Simulation summary

PBEsol ΔSCF on HSE06 geometries predicts that an O atom (bonded to 1 Ga at 1.85 Å and 2 In at 2.12 to 2.20 Å; 4.6 Å from the defect's centre; 4.6 Å into the amorphous InGaZnO4 from the interface) at an O vacancy (charge 0; 0.9 Å into the amorphous InGaZnO4 from the interface) in a stack of bilayer of a-HfO2 on top of a-InGaZnO4 (remark: atoms' shifts narrowly missed their lab check; one small model of the interface) has an O 1s chemical shift from the average binding energy in the bulk-like region of the amorphous InGaZnO4 in the absence of the defect of -0.09 eV, an initial-state part of ΔEB(O 1s) w.r.t. the mean EB of interior sites in amorphous InGaZnO4 with the defect absent of 0.01 eV and a final-state relaxation component of the oxygen 1s photoemission shift from the average line inside the amorphous InGaZnO4 before the defect is introduced of -0.10 eV.
HSE06 ΔSCF on r2SCAN geometries predicts that an O atom (neighbours Zn at 1.95 Å (which has 4 O), In at 2.08 Å (4 O), In at 2.19 Å (5 O), Zn at 2.29 Å (5 O); 2.65 Å from the defect) at an O vacancy holding one H (charge -1; as H on metal; the missing O was bonded to 3 In and 2 Zn; nearest metals In at 1.8 Å, Zn at 2.1 Å, In at 2.3 Å, In at 2.8 Å and Zn at 2.9 Å) in amorphous ternary oxide containing indium and zinc in a mole ratio of 1 to 2 (remark: not checked against measurements; a learned potential made the glass; it may ionize in a larger cell; metals trap two of the electrons, and in HSE06 such forms are almost never as stable as charge +1; without the cell's charged background, about 0.2 eV higher per unit of positive charge) has an O 1s chemical shift in binding energy, referenced to the average of all O sites in the defect-free film of 0.49 eV.
HSE06 ΔSCF on r2SCAN geometries gives an O atom (of a hydroxyl; neighbours Ga at 2.03 Å (which has 5 O), In at 2.22 Å (6 O), In at 2.23 Å (5 O); H at 0.963 Å; 0.96 Å from the defect) at interstitial H (charge +1; as a hydroxyl; nearest metals Zn at 2.4 Å, Ga at 2.5 Å, Ga at 2.5 Å, In at 2.7 Å and In at 2.8 Å) in amorphous multicomponent oxide with In, Ga and Zn cations in a mole ratio of 1:4:1 (remark: a learned potential made the glass; without the cell's charged background, about 0.2 eV higher per unit of positive charge) an O 1s chemical shift in binding energy, referenced to the average of all O sites in the defect-free film of 1.72 eV.
HSE06 ΔSCF on r2SCAN geometries predicts that a vacancy–scandium defect pair (v_O–Sc_Ce) in cubic CeO2 (charge +1, atom: O with 1 Sc at 2.25 Å and 3 Ce at 2.26 to 2.50 Å, 2.3 Å from the defect) (remark: such values missed their lab check) has an EB(O 1s) − EB(O 1s, perfect crystal) of -0.09 eV.
HSE06 ΔSCF on r2SCAN geometries predicts that an O atom (of a hydroxyl; neighbours Ga at 1.92 Å (which has 5 O), In at 2.10 Å (5 O); H at 0.971 Å; 0.97 Å from the defect) at interstitial H (charge +1; as a hydroxyl; nearest metals Ga at 2.4 Å, In at 2.6 Å, Ga at 3.1 Å, Ga at 3.2 Å and In at 3.2 Å) in amorphous ternary oxide containing indium and gallium in a mole ratio of 1 to 2 (remark: a learned potential made the glass; includes a lasting rearrangement of the glass; without the cell's charged background, about 0.2 eV higher per unit of positive charge) has an O 1s chemical shift in binding energy, referenced to the average of all O sites in the defect-free film of 1.57 eV.
HSE06 ΔSCF gives an O atom (bonded to 3 Al at 1.75 to 1.86 Å; 2.6 Å from the defect's centre; 4.9 Å into the amorphous Al2O3 from the interface) at an O vacancy with added H (charge +3; 4.7 Å into the amorphous Al2O3 from the interface) in a stack of amorphous Al2O3 on amorphous In3GaZn2O8 (remark: atoms' shifts narrowly missed their lab check; one small model of the interface; includes a wider rearrangement of the stack; atoms move off their sites; the passivant doesn't stay bonded at the defect) an O 1s chemical shift from the average binding energy in the bulk-like region of the amorphous Al2O3 in the absence of the defect of 1.45 eV.
HSE06 ΔSCF on r2SCAN geometries gives Al on Si's site next to a vacancy of O in HfSiO4 [I41/amd] (charge +1, atom: O with 1 Al at 1.71 Å and 2 Hf at 2.03 to 2.27 Å, 1.7 Å from the defect) (remark: such values missed their lab check) an EB(O 1s) − EB(O 1s, perfect crystal) of -0.90 eV.
r2SCAN ΔSCF on r2SCAN+rVV10 geometries gives an O atom (bonded to 2 Si of the surface) of adsorbed atomic O on clean Si0.5Ge0.5(100)-p(2×2) with buckled dimers (areal coverage of 0.82 per square nanometer) (remark: not checked against measurements; one random arrangement of the alloy; a bond of the surface opens) an O 1s binding energy shift relative to O bonded to 2 H in gas-phase H2O of -3.78 eV, an O 1s CLS in the initial-state approximation, relative to O bonded to 2 H in an isolated H2O molecule of 0.83 eV and a final-state effect on the O 1s core-electron binding energy shift from O bonded to 2 H in gaseous H2O of -4.61 eV.